First-principles data

formula  symmetry  functional  calculated largest energy gap near the Fermi level [eV]  calculated ε(lowest unoccupied) − ε(highest occupied) [eV]
H2CdGeO4  Pm  HSE06 hybrid DFT  3.144  3.144
Zr2SSe3  #8  PBE0@PBE  2.039  2.039